DFT results

r²SCAN+D3(BJ)-ATM gives N substituting for C in HfZrC (P3m1) (1 in 9) a substitution energy of -1.96 eV.

r²SCAN predicts that a neutral vacancy on the Ge sublattice (site 5 of 7) in ordered Ge3.5Si1.5C2 (Cm) (supercell size: 42 atoms) has a mean outward shift of the defect site's first shell of neighbours of -0.354 Å and a largest shift of a host atom of 0.420 Å.